When a Hf substitutional on Si adjacent to a P substitutional on Si in alpha-quartz silica (space group P3_221, trigonal) (charge 0, spin 1/2, about C1 symmetry, nucleus: O with 1 P at 1.60 Å and 1 Si at 1.64 Å, 1.6 Å from the atom with the most spin) is calculated with r2SCAN on HSE06 geometries (remark: this charge is never the stable one), the quadrupole coupling eQVzz/h of ¹⁷O is -7.25 MHz and the net spin on the atom (in its Voronoi cell) is 0.035 electrons.

When an O adatom on bare RuAl(110) is calculated with r2SCAN+rVV10 (remark: not checked against measurements; the slab's magnetism may be an artefact), the adsorption energy from the free atom (negative if bound) is -6.105 eV.

We ran r2SCAN on HSE06 geometries on F on O's site next to Zn on Al's site in alpha-Al2O3 (space group R-3c) (charge -1, spin 1/2, about C1 symmetry, nucleus: F with 2 Al at 1.75 to 2.10 Å and 1 Zn at 2.06 Å, part of the defect, 2.06 Å from the atom with the most spin) (remark: this charge is never the stable one) and found that its net spin on the atom (in its Voronoi cell) is 0.151 electrons.

We ran DFT-HSE06 on B on Si's site next to Cl on C's site in 4H-SiC (space group P63mc) (4H polytype, charge -1, spin 1/2, on the hexagonal site of C and the quasi-cubic site of Si, about C1 symmetry, nucleus: B with 3 C at 1.65 Å, part of the defect, 3.91 Å from the atom with the most spin) (remark: in a test radical the isotropic part was over 25% off the all-electron value) and found that its isotropic ¹¹B hyperfine coupling a is 1.37 MHz and its axial ¹¹B hyperfine coupling b (A∥ = a + 2b) is 0.34 MHz.

When the surface reaction C2H5* + O* ⟶ CH3CH* + OH* on the Ir(100) slab is calculated with harmonic transition-state theory on r2SCAN+rVV10//rev-vdW-DF2 (remark: the same calculation in rev-vdW-DF2 missed its lab check on barriers), the log10 of the forward rate constant in s⁻¹ (200 °C, per site at unit coverages) is 8.0, the log10 of the forward rate constant in s⁻¹ (300 °C, per site at unit coverages) is 8.7, the log10 of the forward rate constant in s⁻¹ (400 °C, per site at unit coverages) is 9.2 and the log10 of the backward rate constant in s⁻¹ (300 °C, per site at unit coverages) is 3.9.

When SiH2(NEt2)2 adsorbed on hydroxylated β-Ga2O3(010), with 5.8 terminal OH and 5.8 bridging OH per nm² (coverage 0.49 per nm², intact) is calculated with r2SCAN+rVV10 (remark: not checked against measurements; at best metastable, as a reacted form is lower in r2SCAN+rVV10), the adsorption energy (negative if bound) is -1.16 eV.

When the reaction Rh(EtCp)* + H* → Rh* + EtCpH* on Rh(100) (EtCpH: 1-ethylcyclopentadiene) is calculated with harmonic transition-state theory on rev-vdW-DF2 (remark: this method missed its lab check on barriers; the path may rise further; only an estimate, as no saddle converged), the log10 of the forward rate constant in s⁻¹ (200 °C, per site at unit coverages) is -9.2, the log10 of the forward rate constant in s⁻¹ (300 °C, per site at unit coverages) is -5.7, the log10 of the forward rate constant in s⁻¹ (400 °C, per site at unit coverages) is -3.2 and the log10 of the backward rate constant in s⁻¹ (300 °C, per site at unit coverages) is -0.1.

When the bound B–vacancy pair, with the vacancy on the Si site, in CoSi2 (cobalt disilicide) (space group Fm-3m, cubic) (B with 4 Co and 3 Si neighbors, incl. vacancy formation, μ_B from α-rhombohedral B, μ_Si from pure Si) is calculated with RPBE on rescaled r2SCAN geometries (remark: not checked against measurements), the solution energy (without zero-point energy) is 1.64 eV.

We ran rev-vdW-DF2 on an ordered monolayer of the amine C4H11N (R-NH2 → RNH2*, R = butyl) on uncovered (0001) surface of the hexagonal phase of La2O3 (3.74 molecules/nm², 2 per cell) (remark: this kind of calculation missed its lab check; such tilts were far too large) and found that its mean tilt of the tails from the surface normal is 71 degrees.

When amorphous-phase Co35Ta65 (quenched from the melt, FM start, no thermal vibrations) is calculated with PBEsol + Kubo-Greenwood (remark: this method missed its lab check on glasses; a learned potential made the glass), the residual resistivity of one spin channel alone (spin parallel to the starting moments) is 270 μΩ cm and the residual resistivity of one spin channel alone (spin antiparallel to the starting moments) is 270 μΩ cm.

We ran optB88-vdW//rev-vdW-DF2 on the reaction 5 Ni2Al3(s) + Ni(Me-amd)2(g) → 11 NiAl(s) + 4 AlN(s) + 7/2 C(s) + 9/2 CH4(g) (Me-amd: N,N'-dimethylacetamidinate) (remark: this method missed its lab check, putting depositions too far uphill) and found that its electronic reaction energy is -15.31 eV, its reaction free energy with each gas at 1 bar (200 °C) is -17.34 eV, its reaction free energy with each gas at 1 bar (300 °C) is -17.68 eV and its reaction free energy with each gas at 1 bar (400 °C) is -18.01 eV.

When an ordered monolayer of C6H6O (R-OH → RO* + H*, R = phenyl, H* on a surface anion) on uncoated AlN(10-10) substrate (3.24 molecules/nm², 1 per cell) is calculated with r2SCAN+rVV10 on rev-vdW-DF2 geometries (remark: this kind of calculation missed its lab check; such changes were mostly too negative), the change in work function on coating (the step in the vacuum level, with no band bending) is -0.82 eV.